DFT results

With RPBE on r²SCAN geometries, we obtain for one impact of a neutral 6.8 eV Xe atom on bare Pt(111) (incident at 45° from the normal, on a line that passes 1.84 Å from Pt at the top and 1.91 Å from Pt at the top, slab at 0 K, at the moment of the greatest force on the projectile) (remark: not checked against measurements; one trajectory, not a mean) a potential energy change ΔE$_{pot}$ from the resting slab and far-off projectile of 2.86 eV. Calculations on one impact of a neutral 50 eV Ar atom on Si(100)-2×1 fully covered by Cl-Si-Si-Cl dimers (incident at 55° from the normal, on a line that passes 1.76 Å from Cl 1.9 Å above the top and 0.50 Å from Cl 1.9 Å above the top, slab at 0 K, at the moment of the greatest force on the projectile) with r²SCAN+rVV10 on r²SCAN geometries (remark: not checked against measurements; one trajectory, not a mean) yield a potential energy change ΔE$_{pot}$ from the resting slab and far-off projectile of 21.47 eV. With PBEsol on r²SCAN geometries, we obtain for one impact of a neutral 25 eV He atom on clean (100) surface of tungsten (incident along the normal, on a line that passes 0.35 Å from W 1.5 Å below the top and 1.87 Å from W 3.1 Å below the top, slab at 0 K, at the moment of the greatest force on the projectile) (remark: not checked against measurements; one trajectory, not a mean) a potential energy change ΔE$_{pot}$ from the resting slab and far-off projectile of 21.10 eV. Calculations on one impact of a neutral 14 eV Ar atom on (0001) plane of graphite (polar angle of incidence 45°, impact parameters of 1.90 Å and 1.47 Å with respect to two first-layer C atoms, surface temperature 0 K, evaluated when the force on the projectile peaks) with RPBE on r²SCAN geometries (remark: not checked against measurements; one trajectory, not a mean) yield a potential energy change ΔE$_{pot}$ from the resting slab and far-off projectile of 5.51 eV. Calculations on one impact of a neutral 25 eV Ar atom on chlorinated monoclinic HfO2(-111), with 2.3 terminal Cl and 6.9 bridging Cl per nm² (incident along the normal, aimed at a point 0.1 Å from the highest Hf atom, on a line that passes 0.10 Å from Hf at the top and 1.27 Å from O 1.5 Å below the top, slab at 0 K, at the moment of the greatest force on the projectile) with r²SCAN+rVV10 on r²SCAN geometries (remark: not checked against measurements; one trajectory, not a mean) yield a potential energy change ΔE$_{pot}$ from the resting slab and far-off projectile of 18.19 eV.